Task: estimate the r2SCAN+rVV10 result for fluorinated In2O3(111) (bixbyite), 3.4 bridging F per nm², after replacing each of 1.1 O per nm² with 2 F (1.78 nm² cell).
Answer: valence band maximum of the slab's upper half relative to vacuum -7.38 eV and lowest unoccupied state in the upper half of the slab, referenced to the vacuum level -5.52 eV

Q: What does r2SCAN+rVV10 give for hydroxylated anatase TiO2(001), with 4.7 terminal OH per nm², after replacing 0.8 OH per nm² by Cl (1.28 nm² cell) (remark: a rebuilt layer, which a real surface needn't reach)?
A: The valence band maximum of the slab's upper half relative to vacuum is -8.24 eV and the lowest unoccupied state in the upper half of the slab, referenced to the vacuum level is -5.43 eV.

Task: estimate the HSE06//r2SCAN+rVV10 result for NH2/NH-bearing a-Si3N4 in a rearranged geometry after 0.9 NH2 → F substitutions per nm² (1.16 nm² cell) (remark: one patch of a glass that a learned potential made).
Answer: valence band maximum of the slab's upper half relative to vacuum -5.82 eV and lowest unoccupied state in the upper half of the slab, referenced to the vacuum level -0.81 eV

Q: What does r2SCAN+rVV10 give for Cl-substituted AlN(0001) (3.0 NH2 replaced per nm², top Al initially 75% NH2-capped and 25% NH3-capped) (1.00 nm² cell) (remark: the polar slab has an unscreened field)?
A: The valence band maximum of the slab's upper half relative to vacuum is -5.66 eV.

Q: What does HSE06//r2SCAN+rVV10 give for a structurally rearranged OH-functionalized amorphous Al2O3 surface following OH-to-Cl ligand exchange at 3.6 nm⁻² (1.11 nm² cell) (remark: a rebuilt layer, which a real surface needn't reach; one patch of a glass that a learned potential made)?
A: The valence band maximum of the slab's upper half relative to vacuum is -8.28 eV and the lowest unoccupied state in the upper half of the slab, referenced to the vacuum level is -2.89 eV.

Task: estimate the HSE06//r2SCAN+rVV10 result for GaN(0001), with OH on three in four of the top Ga atoms and H2O on the rest, after adsorbing 5.7 HF per nm² (1.05 nm² cell) (remark: a rebuilt layer, which a real surface needn't reach; the polar slab has an unscreened field; the starting surface has a lower form).
Answer: valence band maximum of the slab's upper half relative to vacuum -7.69 eV and lowest unoccupied state in the upper half of the slab, referenced to the vacuum level -3.39 eV

Q: What does HSE06//r2SCAN+rVV10 give for initially bare Ge(100), with buckled dimers (p(2×2)), after adsorbing 12.5 N per nm² (1.28 nm² cell) (remark: a rebuilt layer, which a real surface needn't reach; r2SCAN+rVV10 missed its lab check on level shifts)?
A: The valence band maximum of the slab's upper half relative to vacuum is -5.42 eV and the lowest unoccupied state in the upper half of the slab, referenced to the vacuum level is -3.71 eV.

Task: estimate the r2SCAN+rVV10 result for initially bare a-HfO2 after replacement of 2.5 O/nm² with Cl (2 Cl per O replaced) (1.20 nm² cell) (remark: a rebuilt layer, which a real surface needn't reach; one patch of a glass that a learned potential made).
Answer: valence band maximum of the slab's upper half relative to vacuum -7.75 eV and lowest unoccupied state in the upper half of the slab, referenced to the vacuum level -3.44 eV

Q: What does HSE06//r2SCAN+rVV10 give for a rearranged hydroxyl-terminated (OH) hexagonal La2O3(0001) slab in which F atoms replace 2.5 OH groups per nm² (1.20 nm² cell)?
A: The valence band maximum of the slab's upper half relative to vacuum is -5.21 eV and the lowest unoccupied state in the upper half of the slab, referenced to the vacuum level is -0.69 eV.

Task: estimate the HSE06//r2SCAN+rVV10 result for a structurally rearranged OH-functionalized amorphous InGaZnO4 surface following OH-to-F ligand exchange at 0.9 nm⁻² (1.16 nm² cell) (remark: one patch of a glass that a learned potential made).
Answer: valence band maximum of the slab's upper half relative to vacuum -7.29 eV and lowest unoccupied state in the upper half of the slab, referenced to the vacuum level -3.98 eV

Q: What does HSE06//r2SCAN+rVV10 give for hydroxylated rutile SnO2(110), with 4.7 terminal OH and 4.7 bridging OH per nm², after adsorbing 6.2 HF per nm² (1.29 nm² cell) (remark: sensitive to the slab's thickness)?
A: The valence band maximum of the slab's upper half relative to vacuum is -8.80 eV and the lowest unoccupied state in the upper half of the slab, referenced to the vacuum level is -5.40 eV.

Task: estimate the r2SCAN+rVV10 result for Si(110) bearing one H per top Si atom, following adsorption of 2.4 HCl per nm² (1.25 nm² cell) (remark: a rebuilt layer, which a real surface needn't reach; this method missed its lab check on level shifts).
Answer: valence band maximum of the slab's upper half relative to vacuum -5.18 eV and lowest unoccupied state in the upper half of the slab, referenced to the vacuum level -3.88 eV

Task: estimate the HSE06//r2SCAN+rVV10 result for the (0001) face of α-quartz (SiO2), originally adsorbate-free and capped by Si-O-Si bridges, with 2.8 × 10¹⁴ O atoms/cm² each replaced by 2 Cl (1.44 nm² cell) (remark: a rebuilt layer, which a real surface needn't reach).
Answer: valence band maximum of the slab's upper half relative to vacuum -8.93 eV and lowest unoccupied state in the upper half of the slab, referenced to the vacuum level -1.49 eV

Q: What does HSE06//r2SCAN+rVV10 give for the initially bare bixbyite Y2O3(111) surface at an adsorbed HF coverage of 9.3 nm⁻² (1.94 nm² cell) (remark: a rebuilt layer, which a real surface needn't reach)?
A: The valence band maximum of the slab's upper half relative to vacuum is -7.09 eV and the lowest unoccupied state in the upper half of the slab, referenced to the vacuum level is -1.21 eV.

Q: What does HSE06//r2SCAN+rVV10 give for HF/β-Ga2O3(010) (reconstructed, initially bare, HF coverage 7.3 nm⁻²) (1.37 nm² cell) (remark: a rebuilt layer, which a real surface needn't reach)?
A: The valence band maximum of the slab's upper half relative to vacuum is -9.60 eV and the lowest unoccupied state in the upper half of the slab, referenced to the vacuum level is -3.99 eV.

Q: What does r2SCAN+rVV10 give for a Si0.5Ge0.5(100)-(2×1) slab with every dimer atom bonded to a single Cl (1.23 nm² cell) (remark: one random arrangement of the alloy)?
A: The valence band maximum of the slab's upper half relative to vacuum is -6.29 eV and the lowest unoccupied state in the upper half of the slab, referenced to the vacuum level is -5.00 eV.